First-principles data

| Compound | Space group | Functional | Remark | Photon energy at which the direct absorption coefficient reaches 1 μm⁻¹ [eV] | Calculated absorption onset relative to the band gap [eV] | Photon energy at which the direct absorption coefficient reaches 10 μm⁻¹ [eV] | α_dir(589 nm) [per μm] | Ideal solar cell efficiency for a 0.5 μm thick absorber with direct absorption only [%] |
|---|---|---|---|---|---|---|---|---|
| HfY2O5 | P21/c | r2SCAN shifted to the HSE06 gap | - | 6.06 | 0.30 | 6.57 | 0.00 | 0.0 |
| NH4LaS2O8 | P21/m | r2SCAN shifted to the HSE06 gap | - | 7.65 | 0.15 | 7.72 | 0.00 | 0.0 |
| NaHgIF2 | P21/m | r2SCAN+rVV10 shifted to the HSE06 gap | - | 2.96 | 0.16 | 4.05 | 0.00 | 5.4 |
| C30H41KO6Si | R3m | r2SCAN+rVV10 shifted to the HSE06 gap | - | 4.54 | 0.63 | 5.52 | 0.00 | 0.0 |
| PaMnCu2O6 | P1 | r2SCAN+U shifted to the HSE06 gap | - | 3.06 | 0.10 | 3.10 | 0.00 | 3.8 |
| Tc2HgO8 | P-3m1 | r2SCAN+rVV10 shifted to the HSE06 gap | - | 4.62 | 0.18 | 4.67 | 0.00 | 0.0 |
| MnMgY2O6 | C2/m | r2SCAN+U shifted to the HSE06 gap | - | 4.40 | 0.17 | 4.60 | 0.00 | 0.0 |
| C9H14N3O10S3Sm | P-1 | r2SCAN+rVV10 shifted to the HSE06 gap | 4f levels left out | 4.50 | 0.03 | 4.50 | 0.00 | 0.0 |